First-principles data

PBE0-D3(BJ)/SMD//B3LYP-D4 run on Si–Si bond rupture in aqueous medium with F⁻ as the etching species (silicon represented by the cluster SiH2(OH)–SiH2OH), 3 additional explicit H₂O, etchant at 1 mol L⁻¹, associative reaction path (remark: this method missed its lab check; in ωB97M-V/SMD it lies below a neighboring minimum, so is no barrier from that side) finished: Gibbs free energy of TS3 (H transfer) relative to the separated reactants at 25 °C = 53.2 kJ/mol
ωB97M-V/SMD//B3LYP-D4 run on the aqueous cleavage of the Si-O bond of Si(OH)F2-OSiH3 (a cluster model of SiO2) by water (helped by H2PO4⁻), 3 further explicit waters, etchant at 1 mol/L, associative path (remark: this method missed its lab check; in ωB97M-V/SMD it lies below a neighboring minimum, so is no barrier from that side) finished: Gibbs free energy of TS3 (H transfer) relative to the separated reactants at 25 °C = 30.3 kJ/mol
ωB97M-V/SMD//B3LYP-D4 run on Si(NH2)2F-NHSiH3 + HF reaction in water (Si–N bond breaking, silicon nitride cluster model), 6 additional explicit H₂O, etchant at 1 mol L⁻¹, associative reaction path (remark: this method missed its lab check; in ωB97M-V/SMD it lies below a neighboring minimum, so is no barrier from that side) finished: Gibbs free energy of TS3 (H transfer) relative to the separated reactants at 25 °C = -5.7 kJ/mol, fourth transition-state free energy with respect to infinitely separated reactants (2 hydrogen transfers, 25 °C) = -25.2 kJ/mol
DLPNO-CCSD(T)/CBS//B3LYP-D4 plus ωB97M-V/SMD solvation run on HF-mediated Si–N bond breaking with H3O⁺ participation in the Si(NHSiH3)2F-NHSiH3 cluster model of SiN_x in aqueous media, 3 additional explicit water molecules, 1 M preassociated etchant, associative pathway (remark: this method missed its lab check) finished: relative Gibbs energy of the third transition state (Si-O bond formation, 25 °C, separated reactants = 0) = -21.9 kJ/mol, ΔG_IM4 relative to the sum of the isolated reactants (adduct, T = 25 °C) = -56.6 kJ/mol, relative Gibbs energy of intermediate 5 (adduct, 25 °C, separated reactants = 0) = -35.9 kJ/mol, ΔG(TS5) vs. separated reactants (2 H transfers, 25 °C) = -20.7 kJ/mol, Gibbs free energy change ΔG from the free reactants to the 6th intermediate (adduct) at 25 °C = -85.3 kJ/mol, free-energy change at 25 °C on going from the separated reactants to the sixth transition state (cleavage of the Si-N bond) = -50.4 kJ/mol